SevenNet-l3i5 (machine-learned potential) predicts that HfO2 [No. 60] has an E_form of -3.54 eV per atom. As measured, HfO2 (monoclinic, P21/c) has a formation enthalpy of -3.845 eV/atom (298 K). MACE-MPA-0 (machine-learned potential) predicts that La2LuO6Y [No. 146] has an E_form of -3.64 eV per atom. HISS predicts that Ni6P4Sc [No. 187] has a DOS within ~0.4 eV of EF of 0.275 states/eV per atom. mBEEF gives a neutral Mg-on-Ni antisite (Mg_Ni) in MgCu4Sn-type MgNi4Pr (24-atom simulation cell, with respect to the elemental phases) (remark: doubtful: it includes the strain energy of another functional's geometry) a defect formation enthalpy ΔHf of 0.55 eV. MS2 gives a Nb dopant on a Zr site (Nb_Zr) in half-Heusler GePdZr [No. 216] (1-in-8 replacement) (remark: doubtful: it includes the strain energy of another functional's geometry) an energy of substitution of 1.89 eV. PBE0 predicts that a neutral Al-on-Sc antisite (site 1 of 3) in ScAlN2 [P4mm] (48-atom cell) has a calculated maximum gap around the Fermi energy of 2.133 eV and a calculated gap between the highest occupied and lowest unoccupied levels of 2.133 eV. HSE predicts that the (110) surface of VNi2Zn [P4/mmm] (3.6 Å film) has a calculated energy gap of 0.00 eV. HSE gives Zn substituting for Al in Ti2Al [I4/mmm] (1 in 9) a DOS within ~0.4 eV of EF of 0.448 states/eV per atom. PET-OMat-S (machine-learned potential) predicts that a neutral Ag vacancy in Mg2YAg [F-43m] (32-atom cell, from the pure elements) has a defect formation enthalpy ΔHf of 1.55 eV. r2SCAN+SOC predicts that a Ga dopant on a Zn site (Ga_Zn) in AlPd3Zn2Zr3 [No. 8] (1-in-12 replacement) (remark: doubtful: it includes the strain energy of another functional's geometry) has an energy of substitution of -0.62 eV. GGA-PBEsol gives CsFrH2O2 [No. 8] a Debye temperature ΘD from the average sound velocity of 172.1 K. r²SCAN gives ordered Ta0.5Nb0.5W [No. 123] a unit-cell parameter a of 3.225 angstrom and a c-axis length of 6.461 angstrom. DFT-LDA gives Ti substituting for Sc (site 3 of 3) in ScInN2 [P1] (1 in 6) (remark: doubtful: it includes the strain energy of another functional's geometry) an energy of substitution of 1.01 eV. HSE gives TiIrCoGe [I-4m2] (remark: doubtful: it includes the strain energy of another functional's geometry) an E_form of -0.61 eV per atom. r²SCAN predicts that a CS5Ta4(100) slab [No. 12] (7.3 Å thick film) has a DOS within ~0.2 eV of EF of 0.279 states/eV per atom. r²SCAN gives a neutral Fe vacancy in Fe2Pd [Fd-3m] (24-atom cell, Pd-rich) a defect formation enthalpy ΔHf of 0.92 eV. HSE gives the (100) surface of Ni2AuIn2 [P4/mbm] (13.7 Å film) (remark: doubtful: it includes the strain energy of another functional's geometry) a specific surface energy of 1.41 J/m². HSE predicts that O8Si3Ti [No. 71] (remark: doubtful: it includes the strain energy of another functional's geometry) has an E_mix (ref. TiO2 and SiO2, both P42/mnm) of 71.56 meV atom⁻¹. HISS predicts that a Hf5Ru4V(110) slab [No. 123] (4.5 Å thick film) (remark: not the ground state; doubtful) has a DOS within ~0.2 eV of EF of 0.568 states/eV per atom. PET-OMAD-S+D3(BJ) (machine-learned potential) gives ordered In0.5Al0.5As0.25Sb0.75 [No. 1] a VRH shear modulus G of 23.51 GPa, a polycrystalline Young's modulus (Hill) of 61.40 GPa, a Poisson's ratio (Voigt–Reuss–Hill average) of 0.306, a theoretical Vickers hardness (Hv, empirical model) of 3.550 GPa, a longitudinal acoustic velocity (polycrystalline average) of 4.029 km s⁻¹ and a transverse sound velocity vt of the polycrystalline aggregate of 2.131 km s⁻¹. r2SCAN+SOC predicts that an As dopant on a Ge site (As_Ge) in BiGe2Ti5 [No. 69] (1-in-8 replacement) has a DOS within ~0.4 eV of EF of 0.924 states/eV per atom. HISS predicts that an In dopant on a Mo site (In_Mo) (site 2 of 2) in Mo3Se6TaTe2 [No. 187] (In doping level: 16.7%) has a DOS within ~0.4 eV of EF of 0.272 states/eV per atom. r2SCANh predicts that orthorhombic perovskite CaO3Ti has a calculated maximum gap around the Fermi energy of 3.649 eV and a calculated gap between the highest occupied and lowest unoccupied levels of 3.649 eV. Experiment gives it a band gap of 3.62 eV. GGA-PBEsol predicts that IrLaO6Rh [No. 149] (remark: not the ground state) has a calculated energy gap of 0.00 eV.